Simulation summary

| formula | system | theory | remark | energetically favored charge state with the Fermi level at the top of the valence band of amorphous InGaZnO4 [e] | stable charge state with the Fermi level at the conduction band minimum of a-InGaZnO4 [e] |
|---|---|---|---|---|---|
| N_O near the a-SiO2/a-InGaZnO4 interface | at a depth of 6.5 Å in amorphous InGaZnO4 from interface 1, with 1 Ga, 1 In and 1 Zn nearest neighbors | TASK | one site in one model; shallow levels aren't counted; includes a wider rearrangement of the stack; a lower state of another sort isn't counted; a more oxidized form may be more stable | 5 | -1 |